First-principles data

α-cristobalite SiO2(101) with a single-silanol density of 4.9 nm⁻², reaction Ge-O-H* + Ti(OMe)4 → Ge-O-Ti(OMe)3* + MeOH (next cycle's ligand exchange; following O-H* + GeCl4 → O-GeCl3* + HCl and then O-GeCl3* + H2O → O-GeCl2(OH)* + HCl and then O-GeCl2(OH)* + H2O → O-GeCl(OH)2* + HCl and then O-GeCl(OH)2* + H2O → O-Ge(OH)3* + HCl; the grafted Ge is bonded to one O of the surface), 1.63 nm² supercell
functional: r2SCAN+rVV10
zero-point correction to the barrier height measured from the adsorbed reactants: -0.09 eV
ΔZPE‡ relative to the separated reactants: -0.05 eV
ZPE correction to E_ads (before reaction): 0.04 eV
ZPE correction to the reaction energy from separated reactants to separated products: 0.00 eV

4H-SiC(11-20), bare, etch step CHF3(g) → CF2 (on 1 C and 1 Si) + F (on 1 Si) + H (on 1 C) (CHF3 breaking its C-F bond), 1.07 nm² surface cell
functional: r2SCAN+rVV10
remark: other bonds change too
zero-point energy correction to the activation barrier, relative to the adsorbed state: -0.14 eV
ZPE(TS) − ZPE(separated reactants): -0.14 eV

Ge(100)-(2×1) with each dimer carrying OH on one atom and H on the other, OH always on the same side of the row, reaction O-H* + Si2Cl6 → O-Si(SiCl3)Cl2* + HCl (first ligand exchange; SiCl3 = trichlorosilyl), 1.28 nm² surface cell
functional: r2SCAN+rVV10
ΔZPE‡ (transition state minus adsorbed state): 0.00 eV
zero-point correction to ETS, with the separated reactants as the zero of energy: 0.02 eV
ΔZPE_ads before reaction: 0.03 eV
ZPE correction to the reaction energy, separated reactants → separated products: -0.10 eV

otherwise clean (110)-oriented GaAs surface, reaction CH3* + H* → CH4(g) (recombinative desorption) at two top atoms that face each other across a trough (Ga-CH3 and As-H), 1.35 nm² surface cell
functional: r2SCAN+rVV10
ZPVE correction to the activation barrier: -0.07 eV
zero-point vibrational contribution to the energy of reaction to the separated products: 0.04 eV

(OH + H)/Si(100)-(2×1) at one pair per dimer with all OH along the same edge of the row, reaction O-H* + O-SiH(NMe2)2* → (O)2SiH(NMe2)* + HNMe2 (later ligand exchange; following O-H* + SiH(NMe2)3 → O-SiH(NMe2)2* + HNMe2; the grafted Si is bonded to one O of the surface), 1.18 nm² supercell
functional: r2SCAN+rVV10
ZPVE correction to the barrier: 0.03 eV